{"formula": "Zr3Sn", "sg": "#194", "xc": "DFT (r2SCAN)", "net magnetic moment μ [Bohr magnetons per atom]": 0.00}
{"formula": "RbSnF3", "sg": "R3c", "xc": "rev-vdW-DF2", "net magnetic moment μ [Bohr magnetons per atom]": 0.00}
{"formula": "(HF)4(ClF)", "sg": "#79", "xc": "r2SCAN+D4", "net magnetic moment μ [Bohr magnetons per atom]": 0.00}
{"formula": "Y2MnH6", "sg": "#225", "xc": "DFT (r2SCAN)", "net magnetic moment μ [Bohr magnetons per atom]": 0.07}